Computed values

r²SCAN+rVV10 gives the reaction MoO2Cl2 → MoO2Cl* + Cl* at a full inhibitor layer of (dimethylamino)trimethylsilane (bound by SiMe3(NMe2) → SiC3H9* + C2H6N*; 1.1 per nm²), less one molecule per cell, on Mo(110) surface covered by half a monolayer of oxygen on triply coordinated sites in a (2×1) pattern (1.82 nm² cell) (remark: an unconfirmed saddle) a Bader charge on the reacting Cl atom in the transition state of -0.58 e.